polar o-ZrO$_2$ with 3.12% of the cations replaced by Sr and 1.56% of the O sites left vacant as compensation, (001) film, ε$_{xx}$ = ε$_{yy}$ = -3%, single SQS cell (Zr$_{31}$SrO$_{63}$) / r2SCAN+rVV10 (remark: not checked against measurements) / mean static permittivity (at fixed strain): 23.2 / static permittivity normal to the film (at fixed strain): 27.2 / mean optical permittivity: 5.02 / static permittivity along the long axis a (at fixed strain): 19.6 / static permittivity along b (at fixed strain): 22.7 / static permittivity along the polar axis c (at fixed strain): 27.2